Calculated properties

PET-OMat-S+D3(BJ) (machine-learned potential) predicts that the (10-10) surface of Ca2NH (space group P-3m1) (12.0 Å film) has a surface energy of 0.9 J m⁻².
PET-OMAD-S (machine-learned potential) gives PbCdSe₂ (11-20) (space group R-3m, no. 166) (t_film = 8.3 Å) a surface energy of 0.3 J m⁻².
DFT-PBE gives ordered Sc₀.₅In₀.₅N (110) (space group P4/mmm, no. 123) (t_film = 4.6 Å) (remark: doubtful: it includes the strain energy of another functional's geometry) a surface energy of 0.8 J m⁻².
In the lab, the (111) surface of CaF2 (Fm-3m) shows a surface energy of 0.45 J/m² (fluorite, single crystal, (111) face, cleavage). DFT-PBE predicts that cubic CaF₂ (111) (t_film = 18.8 Å) has a surface energy of 0.4 J m⁻².
DFT-PBE gives wurtzite InSb (10-10) (t_film = 8.0 Å) (remark: doubtful: it includes the strain energy of another functional's geometry) a surface energy of 0.3 J m⁻².
DFT-PBE gives the (100) surface of BAlN2 (space group Pmn21) (9.9 Å film) (remark: doubtful: it includes the strain energy of another functional's geometry) a surface energy of 0.7 J m⁻².
DFT-PBEsol gives ordered Na₀.₇₅Li₀.₂₅S (11-20) (space group P-6m2, no. 187) (t_film = 6.5 Å) a surface energy of 0.4 J m⁻².
SevenNet-0 (machine-learned potential) predicts that ordered Hf₀.₂₅Zr₀.₇₅ (11-20) (space group P-6m2, no. 187) (t_film = 7.9 Å) has a surface energy of 1.5 J m⁻².
DFT-PBEsol predicts that rutile VO₂ (001) (space group P4₂/mnm, no. 136) (t_film = 5.6 Å) has a surface energy of 1.2 J m⁻².
AM05 predicts that CrB-type BaPb (001) (space group Cmcm, no. 63) (t_film = 7.2 Å) has a surface energy of 0.6 J m⁻².
As measured, ZrO2 (monoclinic, P21/c) has a mean surface energy of 3.4 J/m² (surface enthalpy, anhydrous surface, averaged over facets, calorimetry on nanoparticles). rigid-ion Morse (force field) predicts that anatase-type ZrO₂ (100) (space group I4₁/amd, no. 141) (t_film = 6.0 Å) has a surface energy of 2.1 J m⁻².
PET-MAD-S 1.6 (machine-learned potential) gives Ga₃AsSb₂ (11-20) (space group P3m1, no. 156) (t_film = 8.6 Å) a surface energy of 0.6 J m⁻².